Computed values

[r²SCAN+U] KFe(HPO3)2 (No. 186): root-mean-square displacement of potassium along the c axis at 298 K = 0.136 Å, rms displacement of K perpendicular to c at 298 K = 0.141 Å, root-mean-square displacement of iron along the c axis at 298 K = 0.110 Å, rms displacement of Fe perpendicular to c at 298 K = 0.074 Å, root-mean-square displacement of hydrogen along the c axis at 298 K = 0.122 Å, rms displacement of H perpendicular to c at 298 K = 0.179 Å
[r²SCAN+rVV10] KAlSiS4 (No. 82): root-mean-square displacement of potassium along the c axis at 298 K = 0.200 Å, rms displacement of K perpendicular to c at 298 K = 0.147 Å, root-mean-square displacement of aluminum along the c axis at 298 K = 0.129 Å, rms displacement of Al perpendicular to c at 298 K = 0.111 Å, root-mean-square displacement of silicon along the c axis at 298 K = 0.128 Å, rms displacement of Si perpendicular to c at 298 K = 0.114 Å
[r2SCAN meta-GGA] La3BiO7 (No. 63): rms displacement of La along the a axis at 298 K = 0.077 Å, r.m.s. amplitude of vibration of lanthanum parallel to the b axis at 298 K = 0.070 Å, root-mean-square displacement of lanthanum along the c axis at 298 K = 0.069 Å, rms displacement of Bi along the a axis at 298 K = 0.061 Å, r.m.s. amplitude of vibration of bismuth parallel to the b axis at 298 K = 0.057 Å, root-mean-square displacement of bismuth along the c axis at 298 K = 0.056 Å
[r2SCAN meta-GGA] Sr6CuRu2O12 (No. 12): rms displacement of Ru along the a axis at 298 K = 0.057 Å, r.m.s. amplitude of vibration of ruthenium parallel to the b axis at 298 K = 0.061 Å, root-mean-square displacement of ruthenium along the c axis at 298 K = 0.060 Å, rms displacement of O along the a axis at 298 K = 0.102 Å, r.m.s. amplitude of vibration of oxygen parallel to the b axis at 298 K = 0.103 Å, root-mean-square displacement of oxygen along the c axis at 298 K = 0.095 Å